compound & symmetry & system & theory & remark & result \\
\hline
F1 Lu1 S1 & P6$_3$/mmc & - & HSE06 hybrid DFT & - & calculated E$_{gap}$ 3.59 eV \\
Cl2 Ge1 Y2 & P-3m1 & - & r2SCAN+rVV10 & - & volume 26.2 Å³/atom \\
Au2 Ba1 P4 & Fddd & - & r2SCAN+rVV10 & without LO-TO splitting & top zone-centre optical mode 456 cm-1 \\
NaMg5As & P4/nmm & - & r2SCAN+rVV10 & - & ρ 2.30 g/cm³; energy relative to competing phases 85 meV/atom; energy of cohesion 2.15 eV atom⁻¹; electronic density of states at the Fermi level N(E$_F$) 0.37 per eV per atom \\
scheelite-type hafnium silicate & I4$_1$/a & - & r2SCAN meta-GGA & - & calculated min. direct gap 5.59 eV \\
SrBr2 & Pnma & - & HSE06 hybrid DFT & - & calculated min. direct gap 5.62 eV \\
Al1 Ge1 K1 & P4/nmm & - & r2SCAN meta-GGA & - & volume 25.4 Å³/atom \\
Ca4 In2 N1 & Cmmm & - & r2SCAN+rVV10 & - & net magnetization 0.00 Bohr magnetons per atom \\
EuTe$_2$ (europium ditelluride) & I4/mcm & - & r2SCAN+rVV10 & - & ρ 6.99 g/cm³; energy relative to competing phases -22 meV/atom; energy of cohesion 3.81 eV atom⁻¹; electronic density of states at the Fermi level N(E$_F$) 0.08 per eV per atom \\
Hf1 Ir2 & P6$_3$/mmc & - & DFT (PBE) & - & calculated E$_{gap}$ 0.00 eV \\
CsBr$_3$ (cesium tribromide) & Pnma & no spin & r2SCAN+rVV10 & - & B$_0$ 12 GPa \\
Li3Pt2F & R-3m & - & r2SCAN+rVV10 & - & net magnetization 0.00 Bohr magnetons per atom \\